Computed values

We ran r²SCAN + T-matrix and Boltzmann transport on the point defect Pt_C in 3C-SiC (zero net charge) (remark: this method missed its lab check) and found that its κph (T = 300 K, n_def = 1 × 10¹⁷ cm⁻³) is 500 W/m·K, its phononic thermal conductivity at 300 K with 1 × 10¹⁸ defects per cubic centimeter is 471 W/m·K, its lattice thermal conductivity at 300 K for a defect concentration of 1 × 10¹⁹ cm⁻³ is 354 W/m·K and its lattice thermal conductivity (LTC) with 1 × 10^20 defects/cm^3 at T = 300 K is 148 W/m·K.